Calculated properties

CuNZr3 [Cmcm]; r²SCAN; magnetic moment per atom: 0.00 μ_B/atom
ScGa7N8 [Cm]; HSE; calculated E_gap: 3.43 eV